With PBEsol, we obtain for the band of the Si-O stretch of O bonded to Hf and Si (mixed with the Hf-O stretch of O bonded to Hf and Si; one mode per cell) at the reacting site after the step O-Hf(C5H5)(NMe2)(OH)* + H2O → O-Hf(C5H5)(OH)2* + HNMe2 (earlier: HfCp(NMe2)3 binds at O-H and loses NMe2 as HNMe2, then H2O replaces the grafted group's NMe2 with OH, releasing HNMe2) on α-cristobalite SiO2(101) with 4.9 single silanols per nm² (1.6 nm² cell) (remark: not checked against measurements; the product may have lower forms) an out-of-plane IR intensity per cell of 320 km/mol. With r2SCAN, we obtain for an In atom (with a share of the trapped electrons; neighbours O at 2.14, 2.19, 2.30, 2.31 and 2.33 Å; nearest metal Ga at 2.73 Å; 1.95 Å from the defect) at an O vacancy holding one H (charge -1; as H on metal; the missing O was bonded to 2 In and 1 Ga; nearest metals Ga at 1.6 Å, In at 1.9 Å, In at 2.4 Å, In at 3.1 Å and Ga at 3.1 Å) in amorphous In-Ga-O with In:Ga = 2:1 (remark: a learned potential made the glass; metals trap two of the electrons, and in HSE06 such forms are almost never as stable as charge +1) a sphere-projected s population difference for the same atom (defective minus defect-free) of 0.08.